compound & symmetry & method & shear elastic modulus [GPa] & Young modulus [GPa] & Poisson coefficient & density [g/cm³] & bulk modulus [GPa] & A$_{U}$ \\
\hline
Sr$_{4}$In$_{3}$Ge & Pmm2, No. 25 & DFT (r2SCAN) & 21.1 & 51.9 & 0.23 & 4.65 & 31.9 & 0.51 \\
BaYAgTe$_{3}$ & P2$_{1}$/m, No. 11 & r2SCAN+rVV10 & 20.2 & 51.4 & 0.27 & 5.97 & 36.3 & 0.87 \\